pristine W(110), surface W atom (bonded to 10 W, and to F of the adsorbate; 0.2 Å above the adsorbate-free surface's top heavy atom; one of 2 alike) beside reacted SF6 (split into FS (on W) and 5 × F (on W)), surface concentration Γ = 0.88 nm⁻²
functional: r2SCAN ΔSCF on r2SCAN+rVV10 geometries
remark: its lab check passed, but had no case like this; other products may be lower
W 4f7/2 BE (vs. E_F, one-point calibration to experiment): 31.79 eV
W 4f7/2 CLS relative to the substrate component: 0.40 eV
initial-state part of BE(W 4f7/2) − BE(substrate W 4f7/2): 0.51 eV
relaxation contribution to the W 4f7/2 chemical shift with respect to the substrate peak: -0.11 eV